DFT results

A V(Ti)× center in tetragonal perovskite TiBaO₃ (30-atom supercell, referenced to the pure elements) was studied in MACE-MPA-0 (machine-learned potential), where its E_form equals 13.47 eV.

A V(Si)× center (site 2 of 2) in ordered Ge₀.₂₅Si₀.₇₅O₂ (space group Cmmm, orthorhombic) (24-atom supercell, referenced to the pure elements) was studied in MACE-MPA-0 (machine-learned potential), where its E_form equals 13.46 eV.

A V(O)× center (site 2 of 5) in TaPb₂AlO₆ (space group Pmm2, orthorhombic) (40-atom supercell, referenced to the pure elements) was studied in LDA (remark: doubtful: it includes the strain energy of another functional's geometry), where its E_form equals 5.65 eV.

Within MACE-MPA-0 (machine-learned potential), a Si(Ge)× center in zincblende Si₀.₅Ge₀.₅ (space group F4̄3m, cubic) (supercell of 32 atoms, under germanium-rich conditions) is found to have an E_form of -0.12 eV.

A neutral P-on-B antisite in B4SbP3 (space group P-43m) (32-atom cell, from the pure elements) was studied in PET-OMat-S (machine-learned potential), where its E_form equals 2.17 eV.

Within AM05, a V(C)× center in CSi₃ (space group P3m1, trigonal) (supercell of 36 atoms, under carbon-rich conditions) (remark: doubtful: it includes the strain energy of another functional's geometry) is found to have an E_form of -2.23 eV.

A V(Si)× center in ScLuSi₂O₇ (space group C2, monoclinic) (33-atom supercell, referenced to the pure elements) was studied in r2SCAN+rVV10 (remark: doubtful: it includes the strain energy of another functional's geometry), where its E_form equals 15.78 eV.

A Hᵢ× center in Sn₄Au (space group C2/c, monoclinic) (30-atom supercell, referenced to the pure elements) was studied in PBEsol, where its E_form equals 0.63 eV.